Crystal, Case, Theory, Remark, Result
PSG with a 1:8 P:Si atomic ratio (modeled as Si32P4O74), "reaction P=O + H2O → P(OH)-OH of one molecule with one P=O bond, at one 1.46 Å bond picked as typical, with the attacked P bonded to 4 O, and the double bond's O to 1 P", transition-state theory on r2SCAN+rVV10, not checked against measurements; the glass is a bond-switching model; may be several orders of magnitude too high; no tunnelling or back reaction, "log10 of the rate constant in s⁻¹ (once the molecule is beside the bond, 25 °C) -13.8; log10 of the rate per bond in s⁻¹ (in equilibrium with the gas at 1 bar, 25 °C) -13.8"
near-surface diffusion of H away from the bulk in Al/Sc-terminated Al3Sc(111), "the most weakly bound atom of an adsorbed layer of 10.3 H atoms/nm² (9 per cell), with the others left on the surface, from its most stable site 2.15 to 4.3 Å deep to that up to 2.15 Å deep, no tunneling", r2SCAN+rVV10 + harmonic transition-state theory on rescaled rev-vdW-DF2 geometries and vibrations, not checked against measurements, log10 of the rate constant in s⁻¹ (200 °C) 12.2; log10 of the rate constant in s⁻¹ (300 °C) 12.4; log10 of the rate constant in s⁻¹ (400 °C) 12.5
gas-phase reaction Cu(iPr-amd) → Cu(CH3) + CH3CH(CH3)NC(CH3)NCHCH3, "iPr-amd: N,N'-diisopropylacetamidinate", transition-state theory on PBE0-D3(BJ) with Lindemann falloff, the same calculation in ωB97M-V missed its lab check on main-group rates; the saddle lies below the separated products, "log10 of the rate constant in s⁻¹ (300 °C, in 100 Pa of N2) 4.0"
amorphous carbon-doped silicon oxide (SiCOH) with a methyl/Si molar ratio of unity (represented by Si22C22O33H66), "reaction Si-CH3 + H2O → Si-OH + CH4 of one molecule with one Si-CH3 bond, attack at the Si of one SiO2C2 unit, 1.85 Å bond picked for low saddle-point energy, leaving C attached to 3 H and 1 Si at 111°, 111° and 113° to this bond", transition-state theory on r2SCAN+rVV10, not checked against measurements; the glass is a bond-switching model; may be several orders of magnitude too high; no tunnelling or back reaction, "log10 of the rate constant in s⁻¹ (once the molecule is beside the bond, 25 °C) -21.6; log10 of the rate per bond in s⁻¹ (in equilibrium with the gas at 1 bar, 25 °C) -21.9"